When a defect pair of arsenic-site silicon and an interstitial hydrogen atom in cubic boron arsenide (No. 216) (lowest formation energy configuration for each q) is calculated with HSE06 hybrid DFT (remark: the pair may not be bound; not checked against measurements), the lowest principal value of the elastic dipole (positive if it expands the crystal) (charge -2, Fermi level at the valence band top) is 1.8 eV, the middle principal value of the elastic dipole (positive if it expands the crystal) (charge -2, Fermi level at the valence band top) is 2.1 eV and the highest principal value of the elastic dipole (positive if it expands the crystal) (charge -2, Fermi level at the valence band top) is 8.9 eV.
We ran HSE06 hybrid DFT on a defect pair of aluminum-site beryllium and aluminum-site beryllium in aluminum nitride (lowest formation energy configuration for each q) (remark: the pair may not be bound; not checked against measurements) and found that its lowest principal value of the elastic dipole (positive if it expands the crystal) (charge -2, Fermi level at the valence band top) is -21.5 eV, its middle principal value of the elastic dipole (positive if it expands the crystal) (charge -2, Fermi level at the valence band top) is -2.8 eV and its highest principal value of the elastic dipole (positive if it expands the crystal) (charge -2, Fermi level at the valence band top) is -2.0 eV.
We ran HSE06 hybrid DFT on indium-site gallium in bixbyite indium oxide (lowest formation energy configuration for each q) (remark: the supercell may bias an open shell's anisotropy; not checked against measurements) and found that its lowest principal value of the elastic dipole (positive if it expands the crystal) (charge +1, Fermi level at the valence band top) is -8.7 eV, its middle principal value of the elastic dipole (positive if it expands the crystal) (charge +1, Fermi level at the valence band top) is -6.9 eV and its highest principal value of the elastic dipole (positive if it expands the crystal) (charge +1, Fermi level at the valence band top) is -4.2 eV.
When a defect pair of a substitutional nickel dopant and a tungsten vacancy in tungsten (ground-state configuration along the migration path) is calculated with DFT (PBEsol) (remark: this method missed its lab check), the lowest principal value of the elastic dipole (positive if it expands the crystal) is -19.5 eV, the middle principal value of the elastic dipole (positive if it expands the crystal) is -19.2 eV and the highest principal value of the elastic dipole (positive if it expands the crystal) is -19.2 eV.
When a defect pair of hafnium-site strontium and an oxygen vacancy in m-hafnium oxide (lowest formation energy configuration for each q) is calculated with DD-r2SCAN (remark: the supercell may bias an open shell's anisotropy; not checked against measurements), the lowest principal value of the elastic dipole (positive if it expands the crystal) (charge -1, Fermi level at the valence band top) is 6.1 eV, the middle principal value of the elastic dipole (positive if it expands the crystal) (charge -1, Fermi level at the valence band top) is 11.4 eV and the highest principal value of the elastic dipole (positive if it expands the crystal) (charge -1, Fermi level at the valence band top) is 19.1 eV.
When a defect pair of oxygen-site fluorine and hafnium-site scandium in HZO (No. 7) (chemically ordered alloy, most stable configuration at every charge state) is calculated with DD-r2SCAN (remark: not checked against measurements), the lowest principal value of the elastic dipole (positive if it expands the crystal) (charge -2, Fermi level at the valence band top) is -0.6 eV, the middle principal value of the elastic dipole (positive if it expands the crystal) (charge -2, Fermi level at the valence band top) is 13.5 eV and the highest principal value of the elastic dipole (positive if it expands the crystal) (charge -2, Fermi level at the valence band top) is 15.1 eV.
We ran DFT (PBEsol) on Sb on Si's site next to a vacancy of Si in 3C-SiC (F-43m) (in the lowest form on its migration path) (remark: not checked against measurements) and found that its lowest principal value of the elastic dipole (positive if it expands the crystal) (charge +1, Fermi level at the valence band top) is -19.8 eV, its middle principal value of the elastic dipole (positive if it expands the crystal) (charge +1, Fermi level at the valence band top) is -1.0 eV and its highest principal value of the elastic dipole (positive if it expands the crystal) (charge +1, Fermi level at the valence band top) is 12.2 eV.
We ran r2SCAN meta-GGA on zirconium-site nickel in rock-salt zirconium nitride (remark: not checked against measurements) and found that its lowest principal value of the elastic dipole (positive if it expands the crystal) is -2.8 eV, its middle principal value of the elastic dipole (positive if it expands the crystal) is -2.8 eV and its highest principal value of the elastic dipole (positive if it expands the crystal) is 2.0 eV.
When a defect pair of a substitutional oxygen dopant and a substitutional sulfur dopant in cubic carbon (No. 227) (lowest formation energy configuration for each q) is calculated with r2SCAN meta-GGA, the lowest principal value of the elastic dipole (positive if it expands the crystal) (charge +2, Fermi level at the valence band top) is 20.4 eV, the middle principal value of the elastic dipole (positive if it expands the crystal) (charge +2, Fermi level at the valence band top) is 20.4 eV and the highest principal value of the elastic dipole (positive if it expands the crystal) (charge +2, Fermi level at the valence band top) is 48.3 eV.
We ran DFT (PBEsol) on interstitial La in anatase TiO2 (I41/amd) (in the lowest form on its migration path) (remark: a rival form or path lies close; not checked against measurements) and found that its lowest principal value of the elastic dipole (positive if it expands the crystal) (charge +3, Fermi level at the valence band top) is 37.1 eV, its middle principal value of the elastic dipole (positive if it expands the crystal) (charge +3, Fermi level at the valence band top) is 50.9 eV and its highest principal value of the elastic dipole (positive if it expands the crystal) (charge +3, Fermi level at the valence band top) is 52.0 eV.
When a defect pair of tin-site gallium and tin-site indium in rutile tin dioxide (lowest formation energy configuration for each q) is calculated with DD-r2SCAN (remark: the pair may not be bound; not checked against measurements), the lowest principal value of the elastic dipole (positive if it expands the crystal) (charge -2, Fermi level at the valence band top) is -0.1 eV, the middle principal value of the elastic dipole (positive if it expands the crystal) (charge -2, Fermi level at the valence band top) is 0.4 eV and the highest principal value of the elastic dipole (positive if it expands the crystal) (charge -2, Fermi level at the valence band top) is 3.5 eV.
We ran r2SCAN meta-GGA on a defect pair of indium-site tin and an indium vacancy in indium phosphide (lowest formation energy configuration for each q) and found that its lowest principal value of the elastic dipole (positive if it expands the crystal) (charge -2, Fermi level at the valence band top) is -9.6 eV, its middle principal value of the elastic dipole (positive if it expands the crystal) (charge -2, Fermi level at the valence band top) is -9.4 eV and its highest principal value of the elastic dipole (positive if it expands the crystal) (charge -2, Fermi level at the valence band top) is -8.8 eV.